First-principles data

When Zn replacing Hf near the interface of an amorphous HfO2 layer on amorphous InGaZn4O7 (d = 1.0 Å from interface 1 into a-HfO2, local coordination 5 × O) is calculated with r2SCAN (remark: one site in one model; the same calculation in HSE06 missed its lab check), the effective Hubbard correlation energy U of the defect at charge +1 is 0.10 eV, the effective Hubbard correlation energy U of the defect at charge 0 is 0.30 eV and the effective Hubbard correlation energy U of the defect at charge -1 is -0.10 eV.
When a lanthanum atom occupying a boron lattice site (LaB) in hexagonal BN is calculated with DD-RSH-CAM (remark: this charge state isn't settled), the La–N nearest-neighbour bond length for charge -1 is 2.23 Å, the La displacement from the ideal lattice site, charge state -1 is 1.15 Å, the La–N nearest-neighbour bond length for charge -2 is 2.29 Å and the La displacement from the ideal lattice site, charge state -2 is 1.24 Å.
We ran r2SCAN on an In atom (neighbours O at 2.05, 2.09, 2.16 and 2.21 Å; nearest metal Ga at 3.13 Å; 2.09 Å from the defect) at an O vacancy (charge +1; the missing O was bonded to 1 In, 1 Ga and 1 Zn; nearest metals Ga at 1.9 Å, In at 2.1 Å, Zn at 2.7 Å, Zn at 2.8 Å and Zn at 3.4 Å) in low-density amorphous structure of InGaZnO4 at 5.53 grams per cubic centimetre (remark: a learned potential made the glass; it may ionize in a larger cell; this form is never the stable one in HSE06) and found that its s-projected atomic spin population (PAW sphere) is 0.031 electrons, its l = 1 projected spin population in the atom's PAW augmentation sphere is 0.021 electrons and its d-projected spin population within the atomic PAW sphere is 0.008 electrons.
We ran harmonic transition-state theory on RPBE//rev-vdW-DF2 on dissociation of adsorbed SiF3I into SiF3* and I* on Si-terminated t-WSi2(112) (tetragonal) and found that its log10 of the reverse rate coefficient in s⁻¹ per surface site at 300 °C, for unit coverages of the reacting species is -4.1 and its log10 of the probability of reaction per surface impingement from the gas at 300 °C is -9.2.